formula & symmetry & system & method & remark & result \\
\hline
4H-SiC & - & ruthenium-for-carbon substitution (Ru_C), polytype 4H, quasicubic carbon lattice site, 1×10^20 charge-neutral defects per cm³ & PBEsol (partly with r²SCAN force constants) + T-matrix and Boltzmann transport & the same calculation in r2SCAN missed its lab check; from a small supercell, whose images affect the defect strongly & in-plane (⊥ c) lattice thermal conductivity at 300 K 149 W/(m K); lattice contribution to the thermal conductivity in the c direction at 300 K 133 W/(m K) \\
cubic BAs & F-43m, #216 & yttrium-for-boron substitution (Y_B), zero net charge, vacancy-interstitial-type complex with yttrium off-center, concentration 1x10^20 cm^-3 & r²SCAN + T-matrix and Boltzmann transport & this method missed its lab check & phonon thermal conductivity at 300 K with the defect's mass mismatch but unchanged force constants 185 W/(m K); LTC at 300 K with the defect modelled solely by changes in interatomic force constants 105 W/(m K) \\
wurtzite AlN & - & germanium-for-aluminum substitution (Ge_Al), q = -1, defect density 1×10²⁰ cm⁻³, without phonon-carrier scattering, orientational average & r²SCAN + T-matrix and Boltzmann transport & this method missed its lab check on dopants that give free carriers & phonon thermal conductivity at 300 K with the defect's mass mismatch but unchanged force constants 188 W/(m K) \\
diamond (C) & - & tin at a substitutional site (Sn_C), electrically neutral, 1x10^20 defects/cc & PBEsol (partly with r²SCAN force constants) + T-matrix and Boltzmann transport & the same calculation in r2SCAN missed its lab check; from a small supercell, whose images affect the defect strongly & kL (T = 300 K, boundary scattering length 20 nm) 63.2 W/(m K); kL (T = 300 K, boundary scattering length 100 nm) 166 W/(m K); kL (T = 300 K, boundary scattering length 1000 nm) 296 W/(m K) \\
zinc-blende GeSi & F-43m, #216 & hafnium-for-silicon substitution (Hf_Si), ordered structure, neutral charge state, defect concentration 1×10²⁰ cm⁻³ & HSE06 (partly with r²SCAN force constants) + T-matrix and Boltzmann transport & the same calculation in r2SCAN missed its lab check; from a small supercell, whose images affect the defect strongly; the real, disordered material conducts heat much less well & kL (T = 300 K, boundary scattering length 20 nm) 7.11 W/(m K); kL (T = 300 K, boundary scattering length 100 nm) 12.8 W/(m K); kL (T = 300 K, boundary scattering length 1000 nm) 18.8 W/(m K) \\
wurtzite GaN & - & germanium-for-gallium substitution (Ge_Ga), q = +1, defect density 1×10²⁰ cm⁻³, without phonon-carrier scattering, orientational average & PBEsol (partly with r²SCAN force constants) + T-matrix and Boltzmann transport & the same calculation in r2SCAN missed its lab check on dopants that give free carriers & phonon thermal conductivity at 300 K with the defect's mass mismatch but unchanged force constants 224 W/(m K) \\
zinc-blende GaAs & F-43m, #216 & manganese-for-gallium substitution (Mn_Ga), 1 × 10^20 defects per cm^3, each with charge -1 and 5 unpaired electrons, no phonon scattering by free carriers & PBEsol (partly with r²SCAN force constants) + T-matrix and Boltzmann transport & the same calculation in r2SCAN missed its lab check on dopants that give free carriers; the defect's scattering is probably a little low; leaves out scattering by the defect's spin or reorientation & kL (T = 300 K, boundary scattering length 20 nm) 5.33 W/(m K); kL (T = 300 K, boundary scattering length 100 nm) 10.4 W/(m K); kL (T = 300 K, boundary scattering length 1000 nm) 18.1 W/(m K) \\
zinc-blende AlP & F-43m, #216 & silicon-for-aluminum substitution (Si_Al), charge state +1, free-carrier scattering neglected & HSE06 (partly with r²SCAN force constants) + T-matrix and Boltzmann transport & the same calculation in r2SCAN missed its lab check on dopants that give free carriers; the defect's scattering is probably a little low & κ_lat(300 K) at a defect concentration of 1×10¹⁷ cm⁻³ 105 W/(m K); phonon thermal conductivity at 300 K and a defect density of 1 × 10¹⁸ cm⁻³ 105 W/(m K); κL at 300 K with 1 × 10¹⁹ defects/cm³ 103 W/(m K); lattice thermal conductivity κL (300 K, 1e20 defects/cm³) 88.6 W/(m K); κ_lat(300 K) at a defect concentration of 1×10²¹ cm⁻³ 53.8 W/(m K) \\
zinc-blende GaP & F-43m, #216 & tungsten-for-gallium substitution (W_Ga), defect charge -1, concentration 1e20 cm⁻³, carrier-phonon scattering not included & PBEsol (partly with r²SCAN force constants) + T-matrix and Boltzmann transport & the same calculation in r2SCAN missed its lab check on dopants that give free carriers; from a small supercell, whose images affect the defect strongly & phonon thermal conductivity at 300 K with the defect's mass mismatch but unchanged force constants 35.7 W/(m K) \\
wurtzite ZnO & P6_3mc, #186 & phosphorus-for-oxygen substitution (P_O), defect charge -1, concentration 1e20 cm⁻³, carrier-phonon scattering not included & HSE06 (partly with r²SCAN force constants) + T-matrix and Boltzmann transport & the same calculation in r2SCAN missed its lab check on dopants that give free carriers; the defect's scattering is probably a little low; the change in the bonds probably reaches beyond the atoms calculated & in-plane (⊥ c) lattice thermal conductivity at 300 K 37.0 W/(m K); lattice contribution to the thermal conductivity in the c direction at 300 K 38.6 W/(m K) \\
bixbyite In2O3 & Ia-3 & As on O's site, charge +1, As relaxed off the site, no free-carrier scattering, 1e20 defects/cm³ & HSE06 (partly with r²SCAN force constants) + T-matrix and Boltzmann transport & the same calculation in r2SCAN missed its lab check on dopants that give free carriers; the defect's scattering is probably a little low & kL (T = 300 K, boundary scattering length 20 nm) 3.12 W/(m K); kL (T = 300 K, boundary scattering length 100 nm) 4.65 W/(m K); kL (T = 300 K, boundary scattering length 1000 nm) 7.44 W/(m K) \\
monoclinic HfO2 & P2_1/c, #14 & tungsten-for-hafnium substitution (W_Hf), q = +2, defect density 1×10²⁰ cm⁻³, without phonon-carrier scattering, orientational average & HSE06 (partly with r²SCAN force constants) + T-matrix and Boltzmann transport & the same calculation in r2SCAN missed its lab check on dopants that give free carriers; the defect's scattering is probably a little low; the change in the bonds probably reaches beyond the atoms calculated; the host's anharmonic force constants fit less well than usual & kL (T = 300 K, boundary scattering length 20 nm) 4.99 W/(m K); kL (T = 300 K, boundary scattering length 100 nm) 7.67 W/(m K); kL (T = 300 K, boundary scattering length 1000 nm) 10.7 W/(m K) \\